{"compound": "Co(CH3N(CH3)CH2CHN(CH3)CH3) fragment adsorbed on the (110) surface of CoAl terminated by both aluminum and cobalt", "method": "optB88-vdW//rev-vdW-DF2", "remark": "the same calculation in rev-vdW-DF2 missed its lab check", "formation energy referenced to solid Co and gas-phase CH4, NH3 and H2 [eV]": 5.19}
{"compound": "perovskite CaTiO3 with 5 Hf for Ti in 8 formula units", "system": "one quasi-random cell, stress-free, space group P1, pseudocubic axes a ≤ b ≤ c", "method": "r²SCAN+rVV10", "remark": "not checked against measurements; the cell is polar, so this may be a frozen ferroelectric's response; includes local shifts around the defects", "formal-charge ionic polarization [μC/cm²]": 6.0}
{"compound": "isolated system of one neutral iodine atom and one neutral platinum atom", "system": "energies in the center-of-mass system, collision at zero impact parameter, lowest state found", "method": "scalar-relativistic MP2", "remark": "not checked against measurements; lacks spin-orbit coupling, which matters here", "closest-approach distance at 1 eV [Å]": 1.923, "closest-approach distance at 3 eV [Å]": 1.856, "closest-approach distance at 10 eV [Å]": 1.712, "closest-approach distance at 30 eV [Å]": 1.522, "closest-approach distance at 100 eV [Å]": 1.271}
{"compound": "aqueous cleavage of the Si-O bond of Si(OH)3-OH by NH2OH (by its O)", "system": "3 additional explicit water molecules, 1 M etchant, associative mechanism", "method": "DLPNO-CCSD(T)/CBS//B3LYP-D4 plus ωB97M-V/SMD solvation", "remark": "this method missed its lab check", "Gibbs free energy of activation ΔG‡ at 25 °C for the greatest climb from the reactants or any previously reached minimum [kJ/mol]": 78.6, "log10 k (Eyring, per bond, k in s⁻¹, 25 °C, 1 M etchant)": -1.0}
{"compound": "SiHF adsorbed on Si-terminated Mo5Si3(110)", "method": "rev-vdW-DF2", "d_min(Si–Mo), adsorbate Si to surface Mo [Å]": 2.52, "d_F–Si of the adsorbed species [Å]": 1.63, "d_Si–H of the adsorbed species [Å]": 1.50}
{"compound": "antiferrodistortive strontium titanate", "system": "Cu-for-Ti substitution (CuTi), charge -1, spin 1, about C1 symmetry, nucleus: O with 1 Ti at 1.93 Å, 1 Cu at 1.97 Å and 4 Sr at 2.68 to 2.75 Å, 1.97 Å from the atom with the most spin, mean of 3 alike", "method": "r²SCAN on HSE06 geometries", "remark": "some of the distortion may be the host's own", "¹⁷O nuclear quadrupole coupling e²Qq/h [MHz]": -4.48, "Voronoi spin population of the atom [electrons]": 0.150}
{"compound": "gaseous ZrF4(CO)", "system": "name: carbonyltetrafluorozirconium", "method": "ωB97M-V//ωB97X-D3(BJ)", "remark": "not checked against measurements; DFT may falsely share the charge between the ion's pieces", "IE_ad (cation made up of loosely associated fragments) [eV]": 12.25}
{"compound": "electron ionization of gaseous Co(PF3)3 with neutral loss of Co(PF3)2 to leave PF3⁺ and 2 free electrons", "method": "r²SCAN-D4//ωB97X-D3(BJ)", "remark": "not checked against measurements; the double hybrid and the other functionals disagree", "thermochemical threshold at 0 K [eV]": 12.82}
{"compound": "ruthenium", "system": "H interstitial defect (H_i), ground-state configuration along the migration path", "method": "GGA-PBEsol", "remark": "this method missed its lab check", "relaxation volume ΔV_rel [Å³]": 2.2}
{"compound": "zincblende GaN with 33.3% Yb cation substitution", "system": "zero external stress, random alloy modelled by one Ga32Yb16N48 SQS", "method": "r²SCAN+rVV10", "effective coordination number of Ga": 4.0, "average bond length lav of Ga [Å]": 1.971, "effective coordination number of Yb": 4.0, "average bond length lav of Yb [Å]": 2.182, "effective coordination number of N": 3.7, "average bond length lav of N [Å]": 2.016}
{"compound": "gas-phase reaction Ru(EtCp)2 + Si(OH)(NH2)3 → Ru(OSi(NH2)3)(EtCp) + EtCpH", "system": "second reactant: a molecular model of a silanol on nitride; surface modeled: silicon nitride; EtCpH: 1-ethylcyclopentadiene", "method": "ωB97X-D3(BJ)", "remark": "the new group bends back onto the metal, which a surface may not allow", "r_Ru–O (new bond in product 1) [Å]": 2.02, "Mayer bond order of the first product's new ruthenium–oxygen bond": 0.55, "Hirshfeld partial charge on the Ru atom of the first product [e]": 0.34}
{"compound": "InGaZnO4 in a low-density amorphous state at 5.53 g/cm³", "system": "O atom (bonded to 3 In; 2.95 Å from the defect) at an O vacancy holding one H (charge -1; as H on metal; the missing O was bonded to 4 In; nearest metals In at 1.9 Å, In at 2.0 Å, In at 2.5 Å, In at 2.7 Å and Ga at 3.6 Å)", "method": "r²SCAN", "remark": "not checked against measurements; a learned potential made the glass; metals trap two of the electrons, and in HSE06 such forms are almost never as stable as charge +1; includes a lasting rearrangement of the glass; without the cell's charged background, about 0.2 eV higher per unit of positive charge; with the core hole its sign may differ", "ΔEB(O 1s, initial state) with respect to the pristine-film O average [eV]": -0.84, "ΔEB(O 1s, initial state) with respect to the same site in the defect-free cell [eV]": -0.55}
{"compound": "Ga/1T-PtSe2 monolayer with one upper-face Se monovacancy (one Ga atom, no substrate)", "system": "deposited from above, final relaxed position", "method": "r²SCAN+rVV10", "net atomic charge of Ga from Bader analysis [e]": 0.86, "site-projected moment of Ga (Hirshfeld scheme) [μ_B]": 0.06, "net spin magnetization [μ_B]": 1, "d_min(Ga–Pt) [Å]": 2.36}
{"compound": "H-covered Al3Ta(110) surface with Al termination (atomic H adlayer)", "system": "slab cell with a surface area of 1.4 nm²", "method": "optB88-vdW//rev-vdW-DF2", "remark": "not checked against measurements; the surface itself rearranges", "ΔEf per adsorbate at 15.1 nm^-2 vs. H2(g), mean [eV]": -0.12, "ΔEf per adsorbate at 17.2 nm^-2 vs. H2(g), mean [eV]": -0.11, "ΔEf per adsorbate at 23.7 nm^-2 vs. H2(g), mean [eV]": -0.03}
{"compound": "cubic Mo3Al", "space_group": "Pm-3n, #223", "system": "O hopping between interstitial positions, p(H2O) = p(H2) = 1 bar, assuming a dilute solution and no compound formation", "method": "PBEsol + harmonic transition-state theory on rescaled r²SCAN geometries and vibrations", "remark": "not checked against measurements", "log10 permeability in atoms/(m·s) at 100 °C": -16.7, "log10 permeability in atoms/(m·s) at 400 °C": 0.0, "log10 permeability in atoms/(m·s) at 800 °C": 7.9}
{"compound": "gas-phase dissociative electron attachment e⁻ + AlCl2(hfac) → AlCl2 + hfac⁻", "system": "hfac: hexafluoroacetylacetonato", "method": "B2GP-PLYP-D3(BJ)//ωB97X-D3(BJ)", "remark": "not checked against measurements", "thermochemical threshold at 0 K [eV]": 1.90}
{"compound": "clean α-Al2O3(0001) surface", "system": "ordered monolayer of the alcohol C8H18O (R-OH → RO* + H*, R = octyl, H* on a surface anion), Γ = 3.41 molecules nm⁻², 2/cell", "method": "BEEF-vdW on rev-vdW-DF2 geometries", "remark": "not checked against measurements; protons moved, so the layer isn't quite the equation's product; a surface atom has sunk, which raises the work function, and another form may be as low", "reaction energy per molecule relative to the uncoated surface and gas-phase molecules (negative = favorable) [eV]": -2.02}
{"compound": "isolated slab with 6 metal-atom layers built from bulk P42/nmc ZrO2 in the (110) orientation", "system": "orientation given for a 3.6 × 3.6 × 5.2 Å bulk cell, each surface carrying 3 adsorbed H2O per 26 Å²", "method": "r²SCAN+rVV10", "remark": "not checked against measurements", "separation of cation layers 1 and 2 (layer 1 outermost, mean of the two faces) [Å]": 2.542, "separation of cation layers 2 and 3 (layer 1 outermost, mean of the two faces) [Å]": 2.538, "separation of cation layers 3 and 4 (layer 1 outermost, mean of the two faces) [Å]": 2.546}
{"compound": "elementary step *AlH3(N(CH3)3) → *AlH3 + *N(CH3)3 on the Al termination of RuAl(100)", "method": "harmonic transition-state theory on r²SCAN+rVV10//rev-vdW-DF2", "remark": "the same calculation in rev-vdW-DF2 missed its lab check on barriers", "decadic logarithm of the forward rate coefficient in s⁻¹ at 200 °C": 5.4, "decadic logarithm of the forward rate coefficient in s⁻¹ at 300 °C": 6.9, "decadic logarithm of the forward rate coefficient in s⁻¹ at 400 °C": 7.9, "log10 of the site-normalized backward rate constant in s⁻¹ at unit coverages, 300 °C": 7.7, "log10 of the fraction of gas-phase collisions with the surface that lead to reaction at 300 °C": 0.0}
{"compound": "a free-standing (101) film of 8 cation layers cut from polar orthorhombic (Pca21) HfO2", "system": "polar axis c, at -1.5% biaxial strain, bare, faces named by its polarization as cut", "method": "r²SCAN+rVV10", "remark": "not checked against measurements; the film left that phase as it relaxed, and what it became depends on the search", "interplanar spacing of cation planes 7 and 8, indexed from the surface the polarization points toward [Å]": 1.668}
{"compound": "the gas-phase dissociation GeHMe2⁺ → GeHMe + CH3⁺", "method": "ωB97M-V//ωB97X-D3(BJ)", "remark": "not checked against measurements", "reaction energy for dissociation at 0 K [eV]": 5.12}
{"compound": "initially bare Ge(100), with buckled dimers (p(2×2)), after adsorbing 1.6 Cl per nm²", "system": "reaction 1/2 Cl2(g) → Cl(surface), 1.28 nm² cell", "method": "r²SCAN+rVV10", "remark": "this method missed its lab check on metals", "mean energy change of the reaction on going from zero to this coverage [eV]": -2.27}
{"compound": "amorphous SiO2 surface with an OH density of 4.1 nm⁻²", "system": "reaction [C5H9O2]* + Ru(tmm)(CO)3 → [C5H9O2]Ru(tmm)(CO)2* + CO (Ru(tmm)(CO)3 = tricarbonyl(trimethylenemethane)ruthenium) at a full inhibitor layer of pivalic acid (bound by tBuCOOH + OH* → C5H9O2* + H2O; 2.8 per nm²), less one molecule per cell,, surface cell area 1.45 nm², p = 10 Pa", "method": "transition-state theory on ωB97M-V//r²SCAN+rVV10", "remark": "not checked against measurements; an unconfirmed saddle; one patch of a glass that a learned potential made; the slab has a lower form; with estimated vibrations", "log10 of the net rate per site in s⁻¹ at 150 °C, for this reaction in the absence of competing ones": -11.8, "log10 of the net rate per site in s⁻¹ at 250 °C, for this reaction in the absence of competing ones": -9.7, "log10 of the net rate per site in s⁻¹ at 350 °C, for this reaction in the absence of competing ones": -8.3}
{"compound": "RhCp(CO)2 adsorbed on Rh(111) precovered with 5.7 NH per nm²", "system": "slab cell with a surface area of 1.57 nm²", "method": "rev-vdW-DF2", "remark": "this method missed its lab check on clean surfaces", "E_ads (negative if bound) [eV]": -2.45}